MgAg2Zn (Fm-3m) by RPBE (remark: not checked against measurements) => ballistic conductance per area (across the (001) plane) 0.824 ×10¹⁵ S/m², ballistic conductance per area (across the (110) plane) 0.804 ×10¹⁵ S/m², ballistic conductance per area (across the (111) plane) 0.841 ×10¹⁵ S/m², ballistic conductance per area (mean over all planes) 0.821 ×10¹⁵ S/m²
MnP-type NiSi (Pnma), r2SCAN structure, axes b < a < c by LAK => ballistic conductance per area (across the (111) plane) 0.607 ×10¹⁵ S/m²
Al₃La₂Ge₄ (Cmce), r2SCAN structure, axes a < c < b by LAK => ballistic conductance per area (across the (111) plane) 0.314 ×10¹⁵ S/m²
NiZrSi (Pnma), r2SCAN structure, axes b < a < c by r²SCAN+SOC => ballistic conductance per area (across the (111) plane) 0.0863 ×10¹⁵ S/m²
GaPtCa (Pnma), r2SCAN structure, axes b < a < c by r2SCAN => ballistic conductance per area (across the (001) plane) 0.390 ×10¹⁵ S/m², ballistic conductance per area (across the (100) plane) 0.493 ×10¹⁵ S/m², ballistic conductance per area (across the (010) plane) 0.621 ×10¹⁵ S/m², ballistic conductance per area (across the (110) plane) 0.618 ×10¹⁵ S/m², ballistic conductance per area (across the (101) plane) 0.466 ×10¹⁵ S/m², ballistic conductance per area (across the (011) plane) 0.569 ×10¹⁵ S/m²
MnP-type PtSi by RPBE (remark: not checked against measurements; the lattice has imaginary phonons at 295 K in one or more functionals) => ballistic conductance per area (across the (111) plane) 0.444 ×10¹⁵ S/m², ballistic conductance per area (mean over all planes) 0.433 ×10¹⁵ S/m²
AlAu₂Hf₃ (Fd-3m), r2SCAN structure by LAK => ballistic conductance per area (across the (001) plane) 0.268 ×10¹⁵ S/m², ballistic conductance per area (across the (110) plane) 0.271 ×10¹⁵ S/m², ballistic conductance per area (across the (111) plane) 0.269 ×10¹⁵ S/m²
ullmannite-type PdSbS (P213), r2SCAN structure by r2SCAN => ballistic conductance per area (across the (001) plane) 0.222 ×10¹⁵ S/m², ballistic conductance per area (across the (110) plane) 0.215 ×10¹⁵ S/m², ballistic conductance per area (across the (111) plane) 0.215 ×10¹⁵ S/m²